Calculations on hexagonal WRe₃C₂ in P6̄m2, No. 187 with r²SCAN yield a heat of formation of -0.09 eV atom⁻¹. Calculations on PtSe2 in R-3m with HSE06+D3, of the electrons alone, at long wavelengths yield an optical birefringence of 1.367 and a refractive index n of 3.456. With PBE0, we obtain for cubic Ra₁₆Lu₈Ta₇NbO₄₈ in Fm3̄m, No. 225 a cell volume per atom of 15.2 Å3/atom. Calculations on monoclinic Na₄Pd₂TeSe₂S in Cm, No. 8 with vdW-DF3-opt2 yield a magnetization M of 0.00 μ_B/atom. With r²SCAN, we obtain for hexagonal MgCu₂Ge in P6₃/mmc, No. 194 an electrical resistivity at 300 K of 17.6 μΩ·cm. Calculations on trigonal Cu₉Zn₇Ga₂(112̄2) in P3̄1m, No. 162 with r²SCAN yield a workfunction of 4.74 eV. With HSE06, on the structure from r2SCAN, of the electrons alone, at long wavelengths, we obtain for monoclinic Ba₂InUS₆ in P2₁/c, No. 14 a refractive index n of 2.511 and an optical birefringence of 0.022. With r2SCAN+rVV10, we obtain for monoclinic ZrTeS in P2₁/m, No. 11 a calculated E_gap of 0.00 eV. Calculations on monoclinic Y₃Zn₂Al₂Ge₄As in P2/m, No. 10 with r²SCAN yield a cell volume per atom of 21.1 Å3/atom. With Boltzmann equation in r2SCAN, we obtain for rhombohedral TlScSe₂ in R3̄m, No. 166 (temperature: 300) an average lattice thermal conductivity at room temperature from the Boltzmann transport equation with r2SCAN of 1.34 W m⁻¹ K⁻¹, a r2SCAN BTE phonon thermal conductivity κph in the direction of poorest heat conduction at room temperature of 0.88 W m⁻¹ K⁻¹, a κL,max/κL,min at room temperature (r2SCAN, BTE) of 1.78, a mean fractional phonon linewidth at room temperature from r²SCAN Boltzmann transport calculations of 5.50 % and a r2SCAN BTE coherent share of κ_lat at room temperature of 7.00 %. With r2SCAN+rVV10, we obtain for orthorhombic Cd₄Te₃Se(100) in Pmm2, No. 25 a specific surface energy of 0.39 J/m^2. With AMSET without the carriers' screening of phonons (r2SCAN's bands fitted to HSE06's, with spin-orbit coupling), we obtain for hexagonal WTe₂ in P6₃/mmc, No. 194 (temperature: 600, bands: hse06, carriers: holes, doping: 19) an AMSET-predicted Seebeck coefficient α at nh = 10¹⁹ cm⁻³ and T = 600 K of 433 uV/K, a p-type PF_max (AMSET, 600 K) of 52.6 μW/(cm K²), a maximum p-type power factor along the best axis at 600 K from AMSET of 69.2 μW/(cm K²), a best-to-worst-axis S²σ ratio at 600 K from AMSET, at the hole concentration that maximises the best-axis S²σ of 3.5 and a figure of merit zT at 600 K and optimal hole doping, using an assumed value of κl of 1.68. With HSE06, we obtain for orthorhombic BiNbO₄ (no spin) a heat of formation of -2.14 eV atom⁻¹. With r²SCAN, we obtain for monoclinic Tl₂ZrSe₃ in P2₁/m, No. 11 a heat of formation of -1.06 eV atom⁻¹. Calculations on monoclinic Na₃Li₃Lu₄O₉ in P2/m, No. 10 with HSE06 yield a cell volume per atom of 12.3 Å3/atom. With PBEsol, harmonic, we obtain for orthorhombic PbNb₂O₆ in Pbcn, No. 60 a softest optical mode frequency at q = 0 in GGA-PBEsol (negative if unstable) of 43 1/cm, a highest zone-centre vibrational frequency in PBEsol neglecting LO–TO splitting of 843 1/cm, a lowest phonon frequency at cell-doubling q-points (PBEsol, negative if imaginary) of 25 1/cm, a largest imaginary phonon frequency from PBEsol (shown as negative, 0 if none) of 0 1/cm, a highest phonon frequency calculated with PBEsol of 853 1/cm and an average phonon frequency (PBEsol) of 333 1/cm. With HSE06, we obtain for orthorhombic BeAl₂GeN₄ in Pmn2₁, No. 31 a cell volume per atom of 9.8 Å3/atom. With r²SCAN, we obtain for NaLa2AuO6 in P21/c a modulus of elasticity in shear of 51 GPa and a Young's modulus of 133 GPa. Calculations on K2PrSbS4 in P-1 with r2SCAN+rVV10 yield a cell volume per atom of 27.5 Å3/atom. Calculations on orthorhombic WRh₂ in Immm, No. 71 with r²SCAN yield a cell volume per atom of 14.3 Å3/atom. Calculations on hexagonal LiPtH in P6̄m2, No. 187 with r2SCAN+rVV10 yield a theoretical density of 10.23 g/cc, an energy above the convex hull of competing phases of 210 meV per atom, a cohesive energy Ec of 3.65 eV atom⁻¹ and a Fermi-level density of states of 0.16 per eV per atom. With GGA-PBEsol, we obtain for CaYAlGe2 in Pnma a modulus of elasticity in shear of 54 GPa and a Young's modulus of 130 GPa. Calculations on rhombohedral TaB₂ in R3̄m, No. 166 with GGA-PBEsol yield a theoretical density of 12.08 g/cc and a Fermi-level density of states of 0.22 per eV per atom. As measured, TaB2 (P6/mmm) has a density of 12.58 g/cm³. With G0W0@r2SCAN, we obtain for cubic IrGe₂ in Fm3̄m, No. 225 a hot-electron lifetime at 2 eV (G0W0) of 12.9 fs, an inelastic mean free path of electrons at 2 eV from one-shot GW of 10.6 nm, an inelastic mean free path of electrons at 5 eV from one-shot GW of 1.9 nm, an inelastic lifetime τ of 2 eV holes in the G0W0 approximation of 7.4 fs and a G0W0 hole inelastic mean free path at 2 eV of 3.1 nm.